Calculated properties

compound & symmetry & case & functional & remark & result & measured \\
\hline
ReTaGe & #189 & - & DFT-PBEsol & - & volume per atom 15 A^3/atom & - \\
CdMg2ZnTe4 & Pmm2 & - & DFT (LDA) & - & ΔE$_f$ -0.5 eV/atom & - \\
L1₂-ordered AgPt$_3$ & - & uniaxially strained by +1.5% along [111] & SCAN & - & calculated bandgap energy 0.0 eV & - \\
C & #12 & +1% strain along [100], no Poisson relaxation & HSE06+BSE & - & lowest direct exciton binding energy 0.362 eV; index of refraction n at a wavelength of 589 nm accounting for electron-hole attraction 2.461 & unstrained C (diamond, Fd-3m): exciton binding energy = 80 meV, refractive index = 2.419 (at 589 nm, yellow light) \\
C$_3$S$_8$ & #2 & under an applied pressure of 1.5 GPa & HSE06+D3(BJ) & - & calculated bandgap energy 2.0 eV & - \\
MnNaCsH$_6$ & #216 & - & rSCAN & - & m$_e$* 2.62 m_e & - \\
InAg$_3$Sb$_2$ & #63 & - & DFT-PBEsol & - & ΔE$_f$ 0.0 eV/atom & - \\
TiZrSi$_4$ & #2 & - & DFT (r2SCAN) & - & calculated bandgap energy 0.0 eV & - \\
low cristobalite (SiO$_2$) & - & - & rigid-ion Morse (force field) & - & structural energy difference relative to the P6222 form 46.20 meV/atom & - \\
MnGeO$_4$ & #12 & - & DFT-PBEsol & - & orientationally averaged effective hole mass (harmonic average) 2.254 m_e; maximum local spin moment 3.072 Bohr magnetons & - \\
Sr$_2$CN$_2$H$_2$ & #164 & - & hybrid DFT (HSE06) & - & bulk elastic modulus 48 GPa & - \\
Mg3Al2O6 & R3m & - & DFT-PBEsol & - & lowest q = 0 optical phonon frequency ν$_{opt}$ (minus sign if imaginary) 80.53 cm⁻¹; average high-frequency dielectric constant 3.195; mean long-wavelength refractive index 1.787; refractive index difference n$_e$ − n$_o$ -0.022 & - \\
V5RuFe4 & P4/mmm & - & PBEsol+DMFT & - & maximum dynamically screened moment of a d shell in the paramagnetic state 0.844 Bohr magnetons; maximum short-time (τ = 0) d-shell moment 1.885 Bohr magnetons; quasiparticle mass enhancement 1.839 & - \\
Ga$_5$Ti$_3$ & #47 & - & DFT (r2SCAN) & - & ΔE$_f$ -0.5 eV/atom & - \\
Bi$_2$AlGa & #25 & under biaxial strain of +3% in the (001) plane & DFT (r2SCAN) & - & lattice parameter a 4.644 Å; lattice parameter b 4.644 Å; lattice parameter c 18.41 Å; density 6.455 g/cc; mean NN distance 2.782 Å; minimum first-shell distance around Ga 2.780 Å & - \\
WHg$_2$MgN$_4$ & #121 & - & MS-B86bl & - & calculated lowest direct band-gap energy E$_{dir}$ 1.005 eV & - \\
MnCo3Ga2 & P-3m1 & at 3 GPa & DFT (LDA) & - & calculated bandgap energy 0.0 eV & - \\
Ni$_2$TiHfSi$_2$ & #38 & under biaxial strain of -1.5% in the (001) plane & DFT (LDA) & - & electronic density of states near the Fermi level (within about 0.2 eV) 0.541 states/eV per atom & - \\
Sc$_4$AsSe$_3$ & #139 & - & DFT (LDA) & - & electronic density of states near the Fermi level (within about 0.2 eV) 0.517 states/eV per atom & - \\
Nb$_3$Ti$_3$CN$_5$ & #156 & - & DFT-PBEsol & - & electronic density of states near the Fermi level (within about 0.4 eV) 0.440 states/eV per atom & - \\
CaBeO$_2$ & #122 & - & DFT-PBEsol & - & optical transition energy (median) 9.231 eV & - \\
FeZrLuGe$_2$ & #12 & with the lattice vectors of ScZrFeGe$_2$ & DFT (r2SCAN) & - & calculated bandgap energy 0.0 eV & - \\
Cd$_2$Zn$_2$S$_3$Se & #123 & - & hybrid DFT (HSE06) & doubtful: it includes the strain energy of another functional's geometry & ΔE$_f$ -0.5 eV/atom & - \\
LiCa & #221 & - & DFT-PBEsol & - & volume per atom 31 A^3/atom & - \\